crystal & theory & remark & refractive index (RI) & birefringence Δn \\
\hline
perovskite barium zirconium sulfide & r2SCANh & of the electrons alone, at long wavelengths & 2.75 & 0.0182 \\